Relaxed structures from a DFT study of Ru on In's site in InAl7N8 (Cm)

They can include metastable forms and reference structures, such as a clean host or a free molecule. Learned potentials proposed many of the starting structures, and made any amorphous part.

A periodic cell (Al28In3N32Ru, charge -2, net moment 3 μB), relaxed in HSE06:
64
Lattice="-5.0701 6.3149 5.4776 5.0701 6.3149 -5.4776 -5.1002 6.3149 -5.4806" pbc="T T T"
Al -0.048 11.064 -8.246
N -0.731 9.482 -7.435
Al -2.62 9.475 -7.309
Al -2.515 12.63 -7.298
N -0.599 12.63 -7.265
Al -2.62 15.784 -7.309
N 1.828 6.315 -5.452
N -3.159 9.486 -5.452
In -0.005 9.481 -5.483
N 2.095 9.463 -5.479
In -5.09 12.63 -5.481
N -2.982 12.63 -5.462
N -3.159 15.774 -5.452
Al -0.158 6.315 -5.445
Al -5.125 9.386 -5.443
Al -0.034 12.63 -5.418
Al -5.125 15.873 -5.443
Al -2.574 7.882 -4.536
Al 2.545 7.857 -4.542
N -5.791 7.979 -4.461
N -5.744 10.924 -4.495
Al -2.539 11.053 -4.512
Al -2.539 14.207 -4.512
N -5.745 14.335 -4.495
N -5.791 17.28 -4.462
N -0.667 7.824 -4.442
N -0.659 11.157 -4.448
Al -5.118 7.88 -2.768
N -3.191 4.716 -2.707
Al -0.019 4.744 -2.716
N 1.893 4.761 -2.703
N -3.191 7.913 -2.707
Al -0.019 7.885 -2.716
N 1.893 7.869 -2.703
Al -5.112 11.022 -2.742
N -3.201 11.024 -2.716
Al -0.029 11.105 -2.656
Al -5.112 14.237 -2.742
N -3.201 14.235 -2.716
N -0.719 6.315 -1.953
N -5.801 9.463 -1.958
N -0.783 12.63 -1.964
N -5.666 12.63 -1.877
Al -2.506 3.156 -1.827
N -0.59 3.161 -1.814
Al -2.613 6.315 -1.835
Al -2.506 9.474 -1.827
N -0.59 9.468 -1.814
Al -7.617 12.63 -1.832
Al -2.618 12.63 -1.797
Ru -9.9 12.63 -0.054
N -3.144 6.315 0.027
In -5.075 9.463 -0.005
N -2.974 9.481 -0.001
N -7.782 12.63 -0.006
Al -2.524 4.717 0.946
Al -2.524 7.913 0.946
Al -7.644 11.063 0.942
Al -2.525 11.088 0.936
N -5.729 7.787 1.029
N -5.737 11.12 1.035
N -3.167 4.74 2.743
N -3.167 7.889 2.743
Al -5.099 7.84 2.821

A periodic cell (Al28In3N32Ru, charge -3, net moment 2 μB), relaxed in HSE06:
64
Lattice="-5.0701 6.3149 5.4776 5.0701 6.3149 -5.4776 -5.1002 6.3149 -5.4806" pbc="T T T"
Al -0.045 11.092 -8.283
N -0.727 9.496 -7.447
Al -2.617 9.483 -7.317
Al -2.518 12.63 -7.296
N -0.602 12.63 -7.254
Al -2.617 15.777 -7.317
Ru -4.542 6.315 -5.471
Al -0.311 6.315 -5.452
N 1.757 6.315 -5.453
N -3.147 9.513 -5.456
In -0.021 9.492 -5.482
N 2.079 9.451 -5.481
In -5.093 12.63 -5.473
N -2.984 12.63 -5.459
N -3.147 15.746 -5.456
Al -5.115 9.332 -5.446
Al -0.028 12.63 -5.407
Al -5.115 15.927 -5.446
Al 2.518 7.833 -4.553
N -5.828 7.937 -4.481
Al -2.611 7.889 -4.534
N -5.739 10.901 -4.514
Al -2.532 11.062 -4.503
Al -2.532 14.198 -4.503
N -5.739 14.358 -4.514
N -5.828 17.322 -4.482
N -0.688 7.856 -4.419
N -0.652 11.17 -4.424
Al -5.115 7.852 -2.806
Al -5.113 11.012 -2.757
Al -5.113 14.247 -2.757
N -3.187 4.702 -2.679
Al -0.026 4.735 -2.708
N 1.882 4.767 -2.699
N -3.187 7.928 -2.679
Al -0.026 7.895 -2.708
N 1.882 7.863 -2.698
N -3.205 11.025 -2.717
N -3.205 14.234 -2.717
Al -0.024 11.132 -2.608
N -5.798 9.448 -1.97
N -0.721 6.315 -1.949
Al -7.63 12.63 -1.885
N -5.669 12.63 -1.939
N -0.803 12.63 -1.889
Al -2.505 3.144 -1.819
N -0.59 3.151 -1.805
Al -2.615 6.315 -1.835
Al -2.505 9.486 -1.819
N -0.59 9.479 -1.805
Al -2.635 12.63 -1.77
N -7.583 12.63 -0.053
N -3.136 6.315 0.028
In -5.091 9.452 -0.004
N -2.991 9.494 -0.004
Al -2.519 4.698 0.929
Al -2.519 7.932 0.929
Al -7.681 11.055 0.944
Al -2.552 11.112 0.924
N -5.722 7.775 1.054
N -5.758 11.088 1.058
N -3.161 4.722 2.713
N -3.161 7.907 2.713
Al -5.094 7.813 2.869

A periodic cell (Al28In3N32Ru, charge -1, net moment 2 μB), relaxed in HSE06:
64
Lattice="-5.0701 6.3149 5.4776 5.0701 6.3149 -5.4776 -5.1002 6.3149 -5.4806" pbc="T T T"
Al -0.026 11.049 -8.194
N -0.729 9.475 -7.421
Al -2.618 9.475 -7.302
Al -2.513 12.631 -7.301
N -0.595 12.632 -7.269
Al -2.617 15.784 -7.309
N 1.931 6.312 -5.454
N -3.163 9.479 -5.451
In -0.004 9.461 -5.471
N 2.105 9.462 -5.47
In -5.081 12.632 -5.485
N -2.974 12.629 -5.466
N -3.156 15.775 -5.455
Al -0.044 6.313 -5.446
Al -5.117 9.426 -5.444
Al -0.032 12.632 -5.423
Al -5.107 15.836 -5.446
N -0.697 7.776 -4.472
Al -2.602 7.871 -4.536
Al 2.581 7.885 -4.525
N -5.738 7.992 -4.459
N -5.743 10.939 -4.483
Al -2.538 11.049 -4.519
N -0.657 11.149 -4.459
Al -2.537 14.21 -4.521
N -5.742 14.325 -4.482
N -5.726 17.257 -4.428
N -3.18 4.717 -2.701
Al -0.026 4.758 -2.73
N 1.896 4.758 -2.711
Al -5.104 7.893 -2.743
N -3.186 7.914 -2.703
Al -0.028 7.876 -2.732
N 1.894 7.871 -2.716
Al -5.114 11.03 -2.731
N -3.192 11.037 -2.713
Al -0.009 11.083 -2.688
Al -5.116 14.233 -2.728
N -3.196 14.23 -2.716
N -0.715 6.317 -1.953
N -5.797 9.469 -1.956
N -0.722 12.652 -2.014
Al -2.5 3.156 -1.824
N -0.584 3.171 -1.821
Al -2.606 6.317 -1.826
Al -2.5 9.475 -1.826
N -0.584 9.465 -1.822
Al -7.636 12.626 -1.808
N -5.685 12.63 -1.821
Al -2.594 12.637 -1.835
Ru -0.006 12.572 -0.091
N -3.144 6.316 0.031
In -5.068 9.486 -0.009
N -2.958 9.485 0.01
N -8.111 12.619 0.005
Al -7.664 11.063 0.942
Al -2.522 4.727 0.95
N -5.725 7.804 1.008
Al -2.521 7.903 0.953
Al -2.491 11.059 0.962
N -5.76 11.163 1.007
N -3.161 4.744 2.752
Al -5.079 7.885 2.772
N -3.161 7.886 2.756

A periodic cell (Al28In3N32Ru, charge +3, net moment 2 μB), relaxed in DD-RSH-CAM:
64
Lattice="-5.0701 6.3149 5.4776 5.0701 6.3149 -5.4776 -5.1002 6.3149 -5.4806" pbc="T T T"
Al 0.008 11.07 -8.141
N -0.717 9.507 -7.467
Al -2.601 9.492 -7.323
Al -2.522 12.63 -7.3
N -0.593 12.63 -7.276
Al -2.601 15.768 -7.323
N -3.261 6.315 -5.465
Al -0.075 6.315 -5.457
N 1.884 6.315 -5.452
Ru 5.049 6.315 -5.467
N 2.111 9.447 -5.46
Al -5.068 9.521 -5.508
N -3.153 9.49 -5.462
In -0.02 9.483 -5.486
In -5.091 12.63 -5.476
N -2.982 12.63 -5.476
Al -5.068 15.739 -5.508
N -3.153 15.77 -5.462
N -5.672 7.826 -4.582
N -5.672 17.434 -4.582
N -0.722 7.778 -4.497
Al 2.456 7.871 -4.536
Al -2.577 7.962 -4.489
N -5.739 10.903 -4.473
Al -2.539 11.079 -4.515
Al -2.538 14.181 -4.515
N -5.739 14.357 -4.473
N -0.656 11.174 -4.42
N -3.182 4.712 -2.704
Al -0.031 4.776 -2.746
N 1.906 4.76 -2.738
Al -5.062 7.875 -2.663
N -3.182 7.917 -2.704
Al -0.031 7.854 -2.746
N 1.906 7.87 -2.738
Al -5.104 11.019 -2.728
Al 0.034 10.993 -2.722
N -3.171 11.051 -2.7
Al -5.104 14.24 -2.728
N -3.171 14.209 -2.7
N -0.707 6.315 -1.955
N -5.787 9.438 -1.989
Al -7.61 12.63 -1.905
Al -2.498 3.145 -1.814
N -0.576 3.172 -1.824
Al -2.584 6.315 -1.816
Al -2.498 9.485 -1.814
N -0.576 9.457 -1.824
N -5.71 12.63 -1.818
Al -2.692 12.63 -1.799
N -0.62 12.63 -1.725
N -3.13 6.315 0.034
In -5.09 9.462 -0.008
N -2.958 9.498 0.018
Al -5.08 6.315 0.072
Al -2.519 4.721 0.943
Al -2.519 7.909 0.943
Al -2.614 11.073 0.942
Al -7.647 10.983 0.988
N -5.792 11.167 0.981
N -5.726 7.771 1.058
N -3.157 4.74 2.763
N -3.157 7.889 2.763
Al -5.036 7.951 2.756

A periodic cell (Al28In3N32Ru, charge +2, net moment 1 μB), relaxed in DD-RSH-CAM:
64
Lattice="-5.0701 6.3149 5.4776 5.0701 6.3149 -5.4776 -5.1002 6.3149 -5.4806" pbc="T T T"
Al -0.011 11.062 -8.167
N -0.727 9.501 -7.463
Al -2.614 9.487 -7.32
Al -2.53 12.63 -7.303
N -0.602 12.63 -7.286
Al -2.614 15.774 -7.321
N -3.228 6.315 -5.461
Al -0.066 6.315 -5.455
Al -5.079 9.509 -5.5
N -3.156 9.487 -5.461
In -0.026 9.483 -5.483
N 2.103 9.454 -5.461
In -5.099 12.63 -5.481
N -2.988 12.63 -5.476
Al -5.079 15.752 -5.5
N -3.156 15.773 -5.461
N 1.9 6.316 -5.448
Ru 5.009 6.315 -5.441
Al -0.024 12.63 -5.414
N -5.681 7.881 -4.578
N -5.681 17.379 -4.577
N -0.721 7.777 -4.496
Al -2.592 7.924 -4.505
Al 2.483 7.88 -4.533
N -5.747 10.911 -4.473
Al -2.547 11.071 -4.516
Al -2.547 14.189 -4.516
N -5.747 14.349 -4.474
N -0.665 11.175 -4.425
N -3.193 4.714 -2.705
Al -0.038 4.769 -2.747
N 1.898 4.758 -2.737
Al -5.081 7.884 -2.689
N -3.193 7.917 -2.706
Al -0.038 7.862 -2.747
N 1.898 7.872 -2.737
Al -5.112 11.028 -2.725
N -3.184 11.048 -2.703
Al 0.013 11.033 -2.707
Al -5.112 14.233 -2.725
N -3.183 14.212 -2.703
N -0.716 6.315 -1.959
N -5.797 9.445 -1.986
Al -7.636 12.63 -1.854
Al -2.506 3.149 -1.819
N -0.583 3.169 -1.828
Al -2.599 6.315 -1.82
Al -2.506 9.482 -1.819
N -0.583 9.461 -1.828
N -5.716 12.63 -1.813
Al -2.652 12.63 -1.806
N -0.666 12.63 -1.764
N -3.142 6.315 0.032
In -5.096 9.463 -0.005
N -2.967 9.492 0.017
Al -2.588 11.066 0.945
Al -2.529 4.726 0.95
Al -2.529 7.905 0.95
Al -7.662 11.021 0.972
N -5.791 11.168 0.982
N -5.735 7.771 1.052
N -3.167 4.745 2.766
Al -5.057 7.913 2.77
N -3.167 7.886 2.765

A periodic cell (Al28In3N32Ru, charge +1), relaxed in DD-RSH-CAM:
64
Lattice="-5.0701 6.3149 5.4776 5.0701 6.3149 -5.4776 -5.1002 6.3149 -5.4806" pbc="T T T"
Al -0.025 11.056 -8.189
N -0.739 9.495 -7.454
Al -2.628 9.483 -7.313
Al -2.534 12.63 -7.304
N -0.607 12.63 -7.284
Al -2.628 15.777 -7.313
N -3.183 6.315 -5.461
Ru 4.99 6.315 -5.477
Al -5.104 9.478 -5.469
N -3.17 9.484 -5.456
In -0.031 9.478 -5.481
N 2.091 9.46 -5.462
N -2.996 12.63 -5.473
Al -5.104 15.782 -5.469
N -3.17 15.776 -5.456
Al -0.062 6.315 -5.446
N 1.909 6.315 -5.449
Al -0.038 12.63 -5.421
N -0.719 7.779 -4.486
N -5.715 7.902 -4.531
Al -2.604 7.897 -4.523
Al 2.512 7.885 -4.528
N -5.759 10.917 -4.469
Al -2.558 11.063 -4.517
Al -2.558 14.197 -4.517
N -5.759 14.343 -4.469
N -5.715 17.359 -4.531
N -0.676 11.17 -4.435
N -3.196 4.716 -2.705
Al -0.043 4.764 -2.74
N 1.887 4.757 -2.729
Al -5.095 7.889 -2.712
N -3.196 7.915 -2.705
Al -0.043 7.867 -2.74
N 1.887 7.873 -2.729
Al -5.123 11.029 -2.721
N -3.195 11.045 -2.704
Al -0.006 11.045 -2.707
Al -5.123 14.231 -2.721
N -3.195 14.215 -2.704
N -0.725 6.315 -1.956
N -5.809 9.451 -1.977
Al -2.515 3.154 -1.819
N -0.592 3.166 -1.819
Al -2.611 6.315 -1.821
Al -2.515 9.477 -1.818
N -0.592 9.465 -1.819
Al -7.646 12.63 -1.823
N -5.716 12.63 -1.809
Al -2.635 12.63 -1.812
N -0.676 12.63 -1.826
N -3.153 6.315 0.034
In -0.007 6.315 0.002
In -5.101 9.467 -0.003
N -2.979 9.486 0.016
Al -2.558 11.06 0.949
Al -2.54 4.727 0.955
N -5.746 7.775 1.042
Al -2.54 7.903 0.955
Al -7.674 11.049 0.955
N -5.789 11.167 0.992
N -3.178 4.746 2.766
Al -5.076 7.9 2.771
N -3.178 7.884 2.766

A periodic cell (Al28In3N32Ru, net moment 1 μB), relaxed in DD-RSH-CAM with forces of up to 0.11 eV/Å left:
64
Lattice="-5.0701 6.3149 5.4776 5.0701 6.3149 -5.4776 -5.1002 6.3149 -5.4806" pbc="T T T"
Al -0.007 11.058 -8.193
N -0.717 9.485 -7.445
Al -2.608 9.478 -7.311
Al -2.508 12.63 -7.302
N -0.587 12.63 -7.272
Al -2.608 15.782 -7.311
N -3.136 6.315 -5.478
N 1.967 6.315 -5.461
N -3.153 9.476 -5.457
In 0.003 9.458 -5.486
N 2.123 9.456 -5.465
In -5.079 12.63 -5.479
N -2.97 12.63 -5.47
N -3.153 15.784 -5.457
Al -0.026 6.315 -5.448
Al -5.094 9.444 -5.449
Al -0.021 12.63 -5.428
Al -5.094 15.815 -5.449
N -0.693 7.771 -4.48
N -5.698 7.928 -4.465
Al -2.594 7.873 -4.533
Al 2.573 7.887 -4.517
N -5.735 10.921 -4.476
Al -2.531 11.051 -4.526
N -0.65 11.149 -4.47
Al -2.531 14.208 -4.526
N -5.735 14.338 -4.476
N -5.698 17.331 -4.465
N -3.169 4.717 -2.7
Al -0.021 4.759 -2.735
N 1.905 4.758 -2.721
Al -5.077 7.886 -2.715
N -3.169 7.913 -2.7
Al -0.021 7.871 -2.735
N 1.905 7.872 -2.721
Al -5.103 11.027 -2.726
N -3.179 11.038 -2.716
Al 0.011 11.061 -2.731
Al -5.103 14.232 -2.726
N -3.179 14.222 -2.716
N -0.702 6.315 -1.953
N -5.788 9.46 -1.967
N -0.674 12.63 -1.983
Al -2.488 3.151 -1.824
N -0.568 3.156 -1.821
Al -2.589 6.315 -1.823
Al -2.488 9.478 -1.824
N -0.568 9.474 -1.821
Al -7.631 12.63 -1.815
N -5.686 12.63 -1.813
Al -2.581 12.63 -1.848
Ru -0.095 12.63 -0.054
N -3.13 6.315 0.032
In -5.067 9.487 -0.009
N -2.947 9.488 0.013
Al -7.664 11.072 0.945
Al -2.513 4.726 0.951
N -5.72 7.796 1.007
Al -2.513 7.904 0.951
Al -2.497 11.058 0.961
N -5.763 11.173 0.998
Al -5.059 7.884 2.747
N -3.152 4.743 2.754
N -3.152 7.887 2.754

A periodic cell (Al28In3N32Ru, charge -1, net moment 4 μB), relaxed in DD-RSH-CAM:
64
Lattice="-5.0701 6.3149 5.4776 5.0701 6.3149 -5.4776 -5.1002 6.3149 -5.4806" pbc="T T T"
Al -0.045 11.052 -8.231
N -0.733 9.477 -7.438
Al -2.621 9.475 -7.305
Al -2.514 12.63 -7.298
N -0.597 12.63 -7.278
Al -2.621 15.785 -7.305
In 0.001 9.471 -5.488
N 2.107 9.465 -5.468
In -5.091 12.63 -5.484
N -2.981 12.63 -5.464
N -2.888 6.315 -5.444
Al -0.076 6.315 -5.434
N 1.875 6.315 -5.45
Al -5.124 9.428 -5.437
N -3.159 9.477 -5.447
Al -0.036 12.63 -5.431
Al -5.124 15.831 -5.437
N -3.159 15.782 -5.447
N -0.667 7.801 -4.456
Al -2.552 7.89 -4.514
Al 2.567 7.87 -4.531
N -5.754 7.988 -4.47
N -5.75 10.937 -4.479
Al -2.542 11.053 -4.517
N -0.661 11.153 -4.467
Al -2.542 14.206 -4.517
N -5.75 14.323 -4.479
N -5.754 17.272 -4.47
Al -5.115 7.893 -2.753
N -3.188 4.716 -2.704
Al -0.016 4.752 -2.722
N 1.899 4.758 -2.707
N -3.189 7.913 -2.704
Al -0.016 7.878 -2.722
N 1.899 7.872 -2.707
Al -5.113 11.025 -2.733
N -3.201 11.026 -2.715
Al -0.031 11.081 -2.704
Al -5.113 14.235 -2.733
N -3.201 14.234 -2.715
N -0.717 6.315 -1.957
N -5.804 9.467 -1.96
N -0.785 12.63 -1.998
Al -2.504 3.157 -1.821
N -0.585 3.161 -1.819
Al -2.61 6.315 -1.828
Al -2.504 9.473 -1.821
N -0.585 9.469 -1.818
Al -7.602 12.63 -1.808
N -5.671 12.63 -1.834
Al -2.633 12.63 -1.816
N -3.147 6.315 0.031
In -5.069 9.474 -0.011
N -2.963 9.48 0.009
Al -2.503 11.075 0.947
Al -2.527 4.725 0.956
N -5.731 7.791 1.011
Al -2.527 7.905 0.956
Al -7.622 11.055 0.964
N -5.737 11.144 1.021
N -3.174 4.752 2.763
Al -5.101 7.864 2.773
N -3.174 7.878 2.763
Ru -4.942 6.315 5.34

A periodic cell (Al28In3N32Ru, charge -2, net moment 3 μB), relaxed in DD-RSH-CAM:
64
Lattice="-5.0701 6.3149 5.4776 5.0701 6.3149 -5.4776 -5.1002 6.3149 -5.4806" pbc="T T T"
Al -0.05 11.056 -8.242
N -0.732 9.475 -7.433
Al -2.619 9.473 -7.309
Al -2.515 12.63 -7.297
N -0.6 12.63 -7.269
Al -2.619 15.786 -7.309
N 1.835 6.315 -5.452
N -3.16 9.482 -5.452
In -0.004 9.477 -5.482
N 2.098 9.466 -5.479
In -5.092 12.63 -5.483
N -2.983 12.63 -5.462
N -3.16 15.777 -5.452
Al -0.156 6.315 -5.441
Al -5.13 9.398 -5.437
Al -0.037 12.63 -5.421
Al -5.129 15.862 -5.437
Al -2.567 7.878 -4.536
Al 2.552 7.861 -4.54
N -5.747 10.931 -4.49
Al -2.538 11.053 -4.514
N -0.66 11.156 -4.458
Al -2.538 14.207 -4.514
N -5.747 14.329 -4.49
N -0.664 7.821 -4.439
N -5.792 8.005 -4.449
N -5.792 17.255 -4.45
Al -5.12 7.889 -2.764
N -3.191 4.718 -2.708
Al -0.018 4.745 -2.717
N 1.893 4.76 -2.7
N -3.191 7.912 -2.708
Al -0.018 7.885 -2.717
N 1.893 7.87 -2.7
Al -5.111 11.024 -2.741
N -3.201 11.023 -2.718
Al -0.034 11.105 -2.67
Al -5.111 14.235 -2.741
N -3.201 14.236 -2.718
N -0.719 6.315 -1.956
N -5.802 9.469 -1.955
N -0.784 12.63 -1.994
N -5.664 12.63 -1.876
Al -2.505 3.157 -1.827
N -0.589 3.16 -1.814
Al -2.613 6.315 -1.836
Al -2.505 9.473 -1.827
N -0.589 9.469 -1.814
Al -7.613 12.63 -1.825
Al -2.612 12.63 -1.801
Ru -9.929 12.63 -0.052
N -3.145 6.315 0.027
In -5.074 9.468 -0.005
N -2.972 9.479 -0.001
N -7.778 12.63 -0.004
Al -2.524 4.717 0.948
Al -2.524 7.912 0.948
Al -7.637 11.067 0.942
Al -2.518 11.084 0.937
N -5.73 7.789 1.02
N -5.734 11.123 1.038
N -3.17 4.742 2.746
N -3.17 7.888 2.746
Al -5.104 7.84 2.808

A periodic cell (Al28In3N32Ru, charge -3, net moment 2 μB), relaxed in DD-RSH-CAM:
64
Lattice="-5.0701 6.3149 5.4776 5.0701 6.3149 -5.4776 -5.1002 6.3149 -5.4806" pbc="T T T"
Al -0.049 11.084 -8.279
N -0.729 9.489 -7.444
Al -2.617 9.481 -7.317
Al -2.52 12.63 -7.295
N -0.604 12.63 -7.257
Al -2.617 15.778 -7.317
Ru -4.523 6.315 -5.471
N 1.765 6.315 -5.452
N -3.149 9.511 -5.455
In -0.02 9.488 -5.481
N 2.081 9.452 -5.482
In -5.096 12.63 -5.476
N -2.985 12.63 -5.459
N -3.149 15.749 -5.455
Al -0.307 6.315 -5.448
Al -5.122 9.342 -5.441
Al -0.033 12.63 -5.41
Al -5.122 15.917 -5.441
Al 2.526 7.836 -4.552
Al -2.604 7.888 -4.533
N -5.829 7.96 -4.469
N -5.742 10.907 -4.51
Al -2.532 11.062 -4.505
Al -2.532 14.197 -4.505
N -5.742 14.352 -4.51
N -5.829 17.299 -4.469
N -0.686 7.853 -4.417
N -0.655 11.168 -4.433
Al -5.119 7.86 -2.801
Al -5.113 11.014 -2.757
Al -5.113 14.245 -2.757
N -3.188 4.703 -2.681
Al -0.027 4.736 -2.708
N 1.881 4.766 -2.696
N -3.188 7.927 -2.681
Al -0.027 7.894 -2.708
N 1.881 7.864 -2.696
N -3.205 11.024 -2.718
N -3.205 14.235 -2.718
Al -0.03 11.131 -2.621
N -0.723 6.315 -1.952
N -5.799 9.456 -1.967
Al -7.625 12.63 -1.883
N -5.668 12.63 -1.937
N -0.803 12.63 -1.917
Al -2.506 3.145 -1.819
N -0.59 3.15 -1.805
Al -2.616 6.315 -1.836
Al -2.507 9.485 -1.819
N -0.59 9.479 -1.805
Al -2.628 12.63 -1.773
N -7.578 12.63 -0.051
N -3.138 6.315 0.027
In -5.09 9.456 -0.003
N -2.989 9.492 -0.004
Al -2.52 4.698 0.931
Al -2.52 7.932 0.931
Al -7.674 11.056 0.945
Al -2.544 11.109 0.926
N -5.725 7.776 1.045
N -5.756 11.092 1.061
N -3.164 4.724 2.715
N -3.164 7.906 2.715
Al -5.1 7.814 2.857

A periodic cell (Al28In3N32Ru, charge -1, net moment 2 μB), relaxed in DD-RSH-CAM:
64
Lattice="-5.0701 6.3149 5.4776 5.0701 6.3149 -5.4776 -5.1002 6.3149 -5.4806" pbc="T T T"
Al -0.029 11.045 -8.197
N -0.73 9.472 -7.423
Al -2.618 9.474 -7.303
Al -2.513 12.631 -7.302
N -0.596 12.632 -7.274
Al -2.617 15.786 -7.31
N 1.933 6.312 -5.453
N -3.163 9.479 -5.451
In -0.005 9.461 -5.473
N 2.104 9.466 -5.471
In -5.084 12.631 -5.486
N -2.975 12.63 -5.467
N -3.157 15.776 -5.454
Al -0.043 6.313 -5.442
Al -5.121 9.434 -5.439
Al -0.034 12.632 -5.426
Al -5.111 15.826 -5.44
N -0.694 7.776 -4.47
Al -2.596 7.869 -4.537
Al 2.581 7.889 -4.525
N -5.743 8.007 -4.456
N -5.745 10.942 -4.479
Al -2.537 11.051 -4.52
N -0.658 11.152 -4.464
Al -2.535 14.208 -4.521
N -5.745 14.32 -4.478
N -5.731 17.241 -4.425
N -3.181 4.718 -2.703
Al -0.026 4.759 -2.73
N 1.895 4.757 -2.71
Al -5.107 7.897 -2.746
N -3.186 7.914 -2.705
Al -0.028 7.876 -2.732
N 1.894 7.873 -2.715
Al -5.112 11.031 -2.731
N -3.191 11.038 -2.714
Al -0.014 11.087 -2.696
Al -5.114 14.232 -2.728
N -3.195 14.23 -2.716
N -0.716 6.318 -1.956
N -5.798 9.472 -1.957
N -0.719 12.651 -2.016
Al -2.5 3.157 -1.824
N -0.584 3.169 -1.822
Al -2.607 6.317 -1.828
Al -2.5 9.475 -1.825
N -0.584 9.469 -1.821
Al -7.629 12.626 -1.808
N -5.682 12.63 -1.82
Al -2.588 12.637 -1.835
Ru 0.001 12.566 -0.071
N -3.144 6.316 0.03
In -5.07 9.486 -0.009
N -2.958 9.482 0.009
N -8.099 12.619 0.003
Al -7.657 11.066 0.942
Al -2.522 4.727 0.951
N -5.726 7.801 1.005
Al -2.521 7.903 0.954
Al -2.492 11.055 0.963
N -5.756 11.164 1.009
N -3.164 4.746 2.752
Al -5.084 7.881 2.766
N -3.164 7.886 2.757

A periodic cell (Al28In3N32Ru, charge -1, net moment 4 μB), relaxed in DD-RSH-CAM with forces of up to 0.17 eV/Å left:
64
Lattice="-5.0701 6.3149 5.4776 5.0701 6.3149 -5.4776 -5.1002 6.3149 -5.4806" pbc="T T T"
Al -0.042 11.047 -8.23
N -0.732 9.476 -7.438
Al -2.621 9.475 -7.308
Al -2.514 12.629 -7.301
N -0.597 12.63 -7.283
Al -2.621 15.784 -7.307
N -2.894 6.314 -5.451
N -3.159 9.475 -5.45
In -0.001 9.474 -5.487
N 2.104 9.468 -5.471
In -5.088 12.631 -5.487
N -2.978 12.629 -5.467
Al -0.074 6.315 -5.437
N 1.886 6.315 -5.449
Al -5.12 9.443 -5.441
Al -0.037 12.63 -5.43
Al -5.12 15.818 -5.442
N -3.158 15.782 -5.45
N -0.664 7.8 -4.457
Al -2.552 7.88 -4.52
Al 2.562 7.88 -4.531
N -5.756 8.005 -4.473
N -5.75 10.941 -4.48
Al -2.543 11.052 -4.517
N -0.664 11.155 -4.464
Al -2.542 14.207 -4.517
N -5.75 14.321 -4.48
N -5.75 17.257 -4.473
Al -5.113 7.899 -2.751
N -3.188 4.719 -2.706
Al -0.016 4.751 -2.723
N 1.899 4.759 -2.711
N -3.189 7.912 -2.707
Al -0.016 7.878 -2.723
N 1.899 7.871 -2.71
Al -5.114 11.028 -2.734
N -3.2 11.026 -2.715
Al -0.028 11.087 -2.7
Al -5.112 14.231 -2.733
N -3.2 14.233 -2.715
N -0.716 6.315 -1.959
N -5.802 9.47 -1.959
N -0.772 12.633 -1.988
Al -2.505 3.159 -1.824
N -0.585 3.162 -1.818
Al -2.61 6.315 -1.828
Al -2.504 9.473 -1.823
N -0.585 9.468 -1.818
Al -7.611 12.627 -1.802
N -5.673 12.63 -1.834
Al -2.622 12.63 -1.82
Ru -10.078 12.629 -0.079
N -3.149 6.314 0.03
In -5.07 9.47 -0.01
N -2.965 9.476 0.007
Al -2.505 11.065 0.946
Al -2.528 4.727 0.956
N -5.732 7.79 1.013
Al -2.528 7.901 0.956
Al -7.62 11.061 0.957
N -5.735 11.144 1.021
N -3.173 4.75 2.763
Al -5.097 7.859 2.777
N -3.172 7.878 2.763
